| Formula | Space group | observed | Theory | Result |
|---|---|---|---|---|
| LaIn5(BO3)6 | P-3 | - | DFT-r2SCAN | density 5.35 g/cm³; energy above competing phases 12 meV/atom; cohesive energy 5.92 eV/atom |
| Sn4TeSe7 | R3m | - | r2SCAN+rVV10 | density 5.82 g/cm³; energy above competing phases 22 meV/atom; cohesive energy 3.33 eV/atom |
| Cs2Ge2SiO7 | P-1 | - | r2SCAN+rVV10 | density 4.44 g/cm³; energy above competing phases 27 meV/atom; cohesive energy 5.11 eV/atom |
| LiCu2Cd4Ga3S10 | C2 | - | DFT-r2SCAN | density 4.31 g/cm³; energy above competing phases 52 meV/atom; cohesive energy 3.37 eV/atom |
| BaTi5O11 | P2_1/c | density 4.58 g/cm³ (monoclinic, calculated from crystal data) | DFT-r2SCAN | density 4.55 g/cm³; energy above competing phases 1 meV/atom; cohesive energy 6.71 eV/atom |
| CsTa68S8 | Cmmm | - | DFT-r2SCAN | density 14.79 g/cm³; energy above competing phases 23 meV/atom; cohesive energy 7.57 eV/atom; states at Fermi level 0.97 per eV per atom |
| rock-salt ZrC | - | density 6.56 g/cm³ (cubic, theoretical density), cohesive energy 7.79 eV per atom (NaCl type) | r2SCAN+rVV10 | density 6.59 g/cm³; energy above competing phases -70 meV/atom; cohesive energy 7.88 eV/atom; states at Fermi level 0.13 per eV per atom |
| Se2S7 | C2 | - | r2SCAN+rVV10 | density 2.37 g/cm³; cohesive energy 2.96 eV/atom |